Computed values

When CuK2Br2Cl2 (space group Fmmm, No. 69) is calculated with r²SCAN+rVV10, the ΔHf is -1.5 eV per atom. We ran r²SCAN on Ag4Au2Sn (space group C2/m) and found that its ΔHf is 0.0 eV per atom. We ran r²SCAN on Pa2GeAs3 (space group P-4m2, No. 115) and found that its ΔHf is -1.0 eV per atom. We ran r²SCAN+rVV10 on C26H32CaN2O14P2 (space group P-1, No. 2) and found that its ΔHf is -0.6 eV per atom. When SnGa3Zn4La2 (space group P-4m2, No. 115) is calculated with r²SCAN, the ΔHf is -0.5 eV per atom. When ZnLi4F7 (space group Cm, No. 8) is calculated with r²SCAN, the ΔHf is -2.7 eV per atom. When CuIrLa2 (space group P4/mmm, No. 123) is calculated with r²SCAN, the ΔHf is -0.4 eV per atom. We ran r²SCAN on Ag2PtSc3 (space group Cmmm, No. 65) and found that its ΔHf is -0.6 eV per atom. When InLa2N (space group Cmcm, No. 63) is calculated with r²SCAN, the ΔHf is -1.1 eV per atom. When Ca2AgIn (space group Fm-3m) is calculated with r²SCAN, the ΔHf is -0.4 eV per atom. When C10H8Br2CdN2 (space group Pban, No. 50) is calculated with r²SCAN+rVV10, the ΔHf is -0.1 eV per atom. When BiTi4N (space group Cmcm, No. 63) is calculated with r²SCAN, the ΔHf is -0.8 eV per atom.